Relaxed structures from a DFT study of Be on Al's site next to O on N's site in AlN (P63mc)

They can include metastable forms, forms that only their symmetry keeps from distorting, and reference structures, such as a clean host or a free molecule. Many lattices were held, and may come from another functional. Learned potentials proposed many of the starting structures, and made any amorphous part.

A supercell with the defect (35 Al, 1 Be, 35 N and 1 O atoms), relaxed in r2SCAN:
72
Lattice="-7.7678 -2.6908 -4.9789 7.7678 2.6908 -4.9789 4.6607 -8.0725 4.9789" pbc="T T T"
N -1.547 -0.891 -8.056
N 1.555 -0.898 -8.053
Al -0.006 -1.796 -7.469
N -1.561 -4.488 -5.577
N 1.541 -4.494 -5.566
N 4.648 -4.464 -5.573
O 2.94 -1.892 -5.642
N -3.111 -1.796 -5.576
N -0.01 -1.8 -5.566
N 4.684 0.831 -5.527
Al 1.548 -6.291 -4.975
Al 4.659 -6.273 -4.981
Al -3.107 -3.587 -4.977
Al -0.017 -3.597 -4.975
Al 3.09 -3.613 -4.984
Al -1.566 -0.901 -4.974
Al 1.526 -0.899 -4.984
Al 6.216 1.788 -4.98
Be 4.962 -0.722 -4.837
N -4.663 -6.28 -3.075
N -1.556 -6.266 -3.069
N 1.554 -6.275 -3.075
N 4.662 -6.274 -3.079
N 7.78 -6.287 -3.069
N -3.127 -3.6 -3.072
N -0.013 -3.59 -3.073
N 3.106 -3.571 -3.101
N 6.216 -3.591 -3.072
N -1.557 -0.907 -3.071
N 1.569 -0.903 -3.101
N 4.68 -0.885 -3.144
N 7.774 -0.894 -3.078
Al -3.104 -7.176 -2.495
Al -0.005 -7.17 -2.483
Al 3.107 -7.175 -2.487
Al 6.218 -7.172 -2.495
Al -4.67 -4.492 -2.514
Al 1.548 -4.478 -2.493
Al 4.662 -4.479 -2.492
Al 7.768 -4.492 -2.485
Al 0.005 -1.796 -2.49
Al 3.144 -1.772 -2.518
Al 6.205 -1.788 -2.51
Al 9.314 -1.8 -2.49
Al 4.662 0.889 -2.508
Al -1.577 -4.47 -2.443
Al -3.103 -1.821 -2.443
N -1.554 -9.861 -0.589
N -0.015 -7.161 -0.582
N 3.106 -7.177 -0.585
N 6.226 -7.196 -0.594
N 1.553 -4.48 -0.593
N 4.66 -4.489 -0.589
N 7.769 -4.507 -0.582
N 10.875 -4.485 -0.589
N 0.014 -1.785 -0.592
N 3.114 -1.79 -0.606
N -1.6 -4.432 -0.548
Al 0.003 -8.962 0.004
Al 1.549 -6.275 0
Al 4.665 -6.284 -0.002
Al 7.797 -6.318 0.009
Al -1.572 -6.234 0.009
Al -0.006 -3.582 -0.002
Al 3.107 -3.585 -0.006
Al 6.218 -3.59 0.004
Al 1.561 -0.893 -0.005
N 1.553 -6.281 1.901
N 4.663 -6.283 1.9
N 7.767 -6.274 1.907
Al 3.105 -7.182 2.489
Al 6.221 -7.176 2.487

A supercell with the defect (35 Al, 1 Be, 35 N and 1 O atoms), relaxed in HSE06:
72
Lattice="-7.7678 -2.6908 -4.9789 7.7678 2.6908 -4.9789 4.6607 -8.0725 4.9789" pbc="T T T"
N -1.547 -0.89 -8.056
N 1.555 -0.898 -8.053
Al -0.006 -1.796 -7.469
N -1.561 -4.488 -5.578
N 1.541 -4.495 -5.566
N 4.648 -4.464 -5.573
O 2.939 -1.893 -5.641
N -3.111 -1.796 -5.576
N -0.011 -1.8 -5.566
N 4.684 0.829 -5.526
Al 1.548 -6.292 -4.975
Al 4.659 -6.272 -4.982
Al -3.107 -3.587 -4.977
Al -0.017 -3.597 -4.975
Al 3.09 -3.613 -4.984
Al -1.566 -0.901 -4.974
Al 1.526 -0.899 -4.985
Al 6.216 1.787 -4.98
Be 4.961 -0.722 -4.837
N -4.663 -6.28 -3.075
N -1.556 -6.265 -3.068
N 1.554 -6.275 -3.075
N 4.662 -6.273 -3.079
N 7.78 -6.288 -3.068
N -3.127 -3.6 -3.072
N -0.013 -3.59 -3.073
N 3.106 -3.571 -3.101
N 6.216 -3.591 -3.072
N -1.557 -0.907 -3.07
N 1.569 -0.903 -3.101
N 4.68 -0.884 -3.146
N 7.774 -0.894 -3.078
Al -3.103 -7.176 -2.495
Al -0.004 -7.17 -2.483
Al 3.107 -7.175 -2.487
Al 6.218 -7.172 -2.495
Al -4.671 -4.492 -2.514
Al 1.548 -4.478 -2.493
Al 4.662 -4.479 -2.492
Al 7.768 -4.492 -2.485
Al 0.006 -1.796 -2.49
Al 3.144 -1.772 -2.519
Al 6.205 -1.788 -2.511
Al 9.314 -1.8 -2.49
Al 4.663 0.888 -2.509
Al -1.577 -4.469 -2.442
Al -3.103 -1.822 -2.442
N -1.554 -9.861 -0.589
N -0.016 -7.16 -0.581
N 3.106 -7.177 -0.585
N 6.226 -7.196 -0.594
N 1.553 -4.48 -0.592
N 4.659 -4.489 -0.589
N 7.769 -4.508 -0.582
N 10.875 -4.485 -0.589
N 0.014 -1.785 -0.591
N 3.114 -1.79 -0.606
N -1.602 -4.43 -0.546
Al 0.003 -8.962 0.004
Al 1.549 -6.275 0
Al 4.665 -6.284 -0.002
Al 7.797 -6.318 0.009
Al -1.572 -6.233 0.009
Al -0.007 -3.582 -0.002
Al 3.107 -3.585 -0.006
Al 6.218 -3.59 0.003
Al 1.561 -0.893 -0.005
N 1.553 -6.281 1.901
N 4.664 -6.283 1.9
N 7.768 -6.274 1.907
Al 3.105 -7.182 2.489
Al 6.221 -7.176 2.487

A supercell with the defect (35 Al, 1 Be, 35 N and 1 O atoms), relaxed in PBEsol:
72
Lattice="-7.7678 -2.6908 -4.9789 7.7678 2.6908 -4.9789 4.6607 -8.0725 4.9789" pbc="T T T"
N -1.548 -0.892 -8.056
N 1.557 -0.898 -8.049
Al -0.005 -1.796 -7.469
N -1.56 -4.488 -5.581
N 1.545 -4.489 -5.565
N 4.65 -4.467 -5.572
O 2.975 -1.872 -5.627
N -3.11 -1.796 -5.579
N -0.004 -1.799 -5.565
N 4.678 0.821 -5.526
Al 1.55 -6.289 -4.976
Al 4.659 -6.274 -4.982
Al -3.106 -3.586 -4.979
Al -0.016 -3.596 -4.975
Al 3.096 -3.609 -4.982
Al -1.564 -0.901 -4.975
Al 1.533 -0.895 -4.983
Al 6.212 1.781 -4.981
Be 4.929 -0.741 -4.849
N 4.674 -0.888 -3.152
N -4.663 -6.278 -3.071
N -1.556 -6.265 -3.069
N 1.555 -6.274 -3.075
N 4.661 -6.274 -3.078
N 7.781 -6.287 -3.069
N -3.124 -3.598 -3.076
N -0.014 -3.59 -3.072
N 3.106 -3.571 -3.098
N 6.216 -3.592 -3.072
N -1.557 -0.908 -3.071
N 1.569 -0.903 -3.099
N 7.772 -0.895 -3.078
Al -3.103 -7.177 -2.495
Al -0.004 -7.17 -2.485
Al 3.107 -7.176 -2.488
Al 6.219 -7.171 -2.495
Al -4.664 -4.488 -2.512
Al 1.548 -4.477 -2.492
Al 4.661 -4.479 -2.491
Al 7.768 -4.491 -2.486
Al 0.006 -1.796 -2.49
Al 3.143 -1.772 -2.515
Al 6.202 -1.787 -2.515
Al 9.313 -1.799 -2.49
Al 4.662 0.885 -2.513
Al -1.577 -4.47 -2.442
Al -3.103 -1.821 -2.443
N -1.553 -9.862 -0.587
N -0.016 -7.16 -0.581
N 3.106 -7.177 -0.585
N 6.226 -7.193 -0.593
N 1.55 -4.479 -0.591
N 4.658 -4.488 -0.587
N 7.769 -4.506 -0.582
N 10.874 -4.488 -0.588
N 0.013 -1.786 -0.591
N 3.114 -1.79 -0.604
N -1.612 -4.432 -0.547
Al 0.005 -8.963 0.002
Al 1.549 -6.275 0
Al 4.665 -6.284 -0.002
Al 7.797 -6.316 0.008
Al -1.572 -6.235 0.008
Al -0.015 -3.583 -0.003
Al 3.105 -3.584 -0.004
Al 6.218 -3.588 0.002
Al 1.56 -0.894 -0.003
N 1.554 -6.28 1.902
N 4.663 -6.283 1.901
N 7.767 -6.273 1.907
Al 3.105 -7.183 2.489
Al 6.221 -7.176 2.488

A supercell with the defect (35 Al, 1 Be, 35 N and 1 O atoms), relaxed in RPBE:
72
Lattice="-7.7678 -2.6908 -4.9789 7.7678 2.6908 -4.9789 4.6607 -8.0725 4.9789" pbc="T T T"
N -1.548 -0.892 -8.056
N 1.558 -0.898 -8.048
Al -0.005 -1.797 -7.47
N -1.56 -4.487 -5.581
N 1.546 -4.488 -5.565
N 4.65 -4.468 -5.572
O 2.986 -1.865 -5.623
N -3.109 -1.796 -5.58
N -0.003 -1.799 -5.565
N 4.676 0.819 -5.526
Al 1.55 -6.289 -4.976
Al 4.658 -6.275 -4.982
Al -3.105 -3.586 -4.98
Al -0.016 -3.596 -4.975
Al 3.098 -3.609 -4.981
Al -1.564 -0.902 -4.976
Al 1.533 -0.894 -4.982
Al 6.21 1.78 -4.982
Be 4.926 -0.742 -4.85
N 4.672 -0.889 -3.154
N -4.663 -6.278 -3.071
N -1.556 -6.265 -3.069
N 1.555 -6.274 -3.074
N 4.661 -6.274 -3.078
N 7.782 -6.287 -3.069
N -3.123 -3.597 -3.076
N -0.014 -3.591 -3.072
N 3.105 -3.571 -3.097
N 6.215 -3.592 -3.072
N -1.557 -0.908 -3.071
N 1.569 -0.903 -3.098
N 7.772 -0.895 -3.078
Al -3.103 -7.177 -2.495
Al -0.004 -7.17 -2.485
Al 3.106 -7.176 -2.488
Al 6.219 -7.17 -2.495
Al -4.662 -4.487 -2.514
Al 1.548 -4.478 -2.492
Al 4.661 -4.479 -2.491
Al 7.768 -4.491 -2.486
Al 0.005 -1.796 -2.49
Al 3.143 -1.773 -2.515
Al 6.2 -1.787 -2.516
Al 9.313 -1.799 -2.491
Al 4.662 0.884 -2.514
Al -1.577 -4.47 -2.442
Al -3.103 -1.821 -2.443
N -1.553 -9.863 -0.587
N -0.016 -7.16 -0.581
N 3.106 -7.177 -0.585
N 6.226 -7.192 -0.593
N 1.549 -4.479 -0.59
N 4.658 -4.488 -0.587
N 7.77 -4.506 -0.582
N 10.873 -4.489 -0.588
N 0.012 -1.787 -0.591
N 3.113 -1.791 -0.603
N -1.615 -4.432 -0.547
Al 0.005 -8.963 0.002
Al 1.548 -6.275 -0.001
Al 4.665 -6.284 -0.002
Al 7.797 -6.315 0.008
Al -1.572 -6.235 0.007
Al -0.016 -3.584 -0.003
Al 3.104 -3.584 -0.004
Al 6.218 -3.588 0.002
Al 1.56 -0.895 -0.003
N 1.554 -6.28 1.902
N 4.663 -6.284 1.901
N 7.767 -6.273 1.907
Al 3.105 -7.183 2.489
Al 6.221 -7.176 2.488
